Calculated properties

Ag3Ga (Pm-3m) | r²SCAN | formation energy from the elements 0.03 eV/atom